{"formula": "barium lead titanium oxide BaPbTi2O6", "sg": "No. 107", "xc": "r2SCAN with the gap of HSE06, with independent particles", "largest principal refractive index at 532 nm": 2.41}
{"formula": "actinium gallium nitride AcGaN2", "sg": "No. 14", "xc": "r2SCAN with the gap of HSE06, with independent particles", "largest principal refractive index at 532 nm": 2.67}